According to DFT-HSE06, gallium-site manganese next to gallium-site tin in gallium mononitride (charge +1, spin 2, about C1 symmetry) has a net spin on all the Ga atoms of 0.09 electrons, a net spin on all the Mn atoms of 3.82 electrons, a net spin on all the N atoms of 0.08 electrons and a net spin on all the Sn atoms of 0.01 electrons.
According to DFT-HSE06, hafnium-site gallium next to hafnium-site silicon in hafnium zirconate in Pc (polar orthorhombic phase, Hf and Zr in alternate (001) planes, charge 0, spin 1/2, about C1 symmetry) (remark: a lower, rearranged state exists) has a net spin on all the Ga atoms of 0.00 electrons, a net spin on all the Hf atoms of 0.00 electrons, a net spin on all the O atoms of 1.02 electrons, a net spin on all the Si atoms of -0.01 electrons and a net spin on all the Zr atoms of -0.01 electrons.
According to DD-PBE0 on HSE06 geometries, gallium-site rhenium in monoclinic gallium sesquioxide (charge +3, spin 1/2, on the Ga site with 6 O at a mean 2.00 Å, about Cs symmetry) has a net spin on all the Ga atoms of 0.04 electrons, a net spin on all the O atoms of 0.21 electrons and a net spin on all the Re atoms of 0.75 electrons.
According to PBEsol on HSE06 geometries, Hg on Ga's site in zinc-blende GaP in F-43m (charge 0, spin 1/2, about Cs symmetry) (remark: probably depends on the cell's size; sensitive to the k-mesh) has a net spin on all the Ga atoms of 0.12 electrons, a net spin on all the Hg atoms of 0.04 electrons and a net spin on all the P atoms of 0.84 electrons.
At the r²SCAN on HSE06 geometries level, Ga on Zr's site next to N on O's site in monoclinic ZrO2 in P21/c (charge +1, spin 1/2, on the O site with 3 Zr at a mean 2.09 Å, about C1 symmetry) (remark: this charge is never the stable one) shows a net spin on all the Ga atoms of -0.01 electrons, a net spin on all the N atoms of 0.77 electrons, a net spin on all the O atoms of 0.23 electrons and a net spin on all the Zr atoms of 0.00 electrons.
At the DD-PBE0 on HSE06 geometries level, zinc-site magnesium next to indium-site tungsten in indium gallium zinc oxide in P2/m (Ga and Zn ordered in rows, charge +1, spin 1, on the In site with 6 O at a mean 2.19 Å, about C1 symmetry) (remark: sensitive to the k-mesh) shows a net spin on all the Ga atoms of 0.01 electrons, a net spin on all the In atoms of 0.07 electrons, a net spin on all the Mg atoms of 0.00 electrons, a net spin on all the O atoms of 0.38 electrons, a net spin on all the W atoms of 1.53 electrons and a net spin on all the Zn atoms of 0.01 electrons.
At the r²SCAN on HSE06 geometries level, magnesium-site gallium next to magnesium-site scandium in magnesium monoxide (charge -1, spin 1/2, about C2v symmetry) shows a net spin on all the Ga atoms of 0.04 electrons, a net spin on all the Mg atoms of 0.11 electrons, a net spin on all the O atoms of 0.20 electrons and a net spin on all the Sc atoms of 0.65 electrons.
At the PBEsol on HSE06 geometries level, silicon-site gallium next to a lithium interstitial defect in α-quartz silicon(IV) oxide (charge +1, spin 1/2, about C1 symmetry) (remark: HSE06, which gave the structure, may spread the hole too far) shows a net spin on all the Ga atoms of 0.00 electrons, a net spin on all the Li atoms of 0.00 electrons, a net spin on all the O atoms of 1.02 electrons and a net spin on all the Si atoms of -0.02 electrons.